{"compound": "InGaZnO4 (amorphous, quench rate = 3 K/ps)", "system": "O atom (of those within 4 Å) whose 1s level changes most at interstitial H (charge -1)", "method": "HSE06 ΔSCF on r2SCAN geometries", "remark": "not checked against measurements; a learned potential made the glass; most sites include a lasting rearrangement of the glass; most sites probably have a lower form", "site-to-site variation (1σ) in the O 1s core-level shift across 31 sites [eV]": 0.41}